formula & space group & case & theory & remark & result \\
\hline
reaction consuming 5 Mo(CO)₆(g) and 9 SiH₂Cl₂(g) and releasing 6 SiHCl₃(g), 30 CO(g) and 6 H₂(g) per Mo₅Si₃(s) formed & - & - & r²SCAN+rVV10//rev-vdW-DF2 & this method missed its lab check, putting depositions too far uphill & reaction energy (electronic) 22.22 eV; reaction Gibbs energy at 200 °C with all gaseous species at partial pressures of 1 bar 2.21 eV; reaction Gibbs energy at 300 °C with all gaseous species at partial pressures of 1 bar -1.57 eV; reaction Gibbs energy at 400 °C with all gaseous species at partial pressures of 1 bar -5.30 eV \\
clean GaP(110) & - & neutral S atom on P's site, 1.25 nm² cell & RPBE//r²SCAN+rVV10 & r2SCAN+rVV10 missed its lab check; may include the trapping of the dopant's carrier & total-energy difference E$_{surface}$ layer − E$_{6th}$ layer -0.91 eV; segregation energy from the 6th to the 2nd atomic layer, negative if favorable -0.40 eV; subsurface segregation energy from layer 6 to layer 3, negative if favored -0.31 eV; segregation energy from layer 6 to layer 4, negative if favorable -0.25 eV \\
a-InGaZnO (In:Ga:Zn = 3:1:1) & - & Zn atom (bonded to 5 O at 1.91 to 2.49 Å), pristine, quenched model 8 & LAK on r²SCAN geometries & such values missed their lab check; a learned potential made the glass & electric quadrupole interaction constant C_Q(⁶⁷Zn) -18.6 MHz \\
rocksalt TaC & Fm-3m & V$_{\mathrm{Ta}}$-Au$_{\mathrm{Ta}}$, lowest-energy structure on the migration pathway & DFT (PBEsol) & a rival form or path lies close; not checked against measurements & relaxation volume 4.3 Å³ \\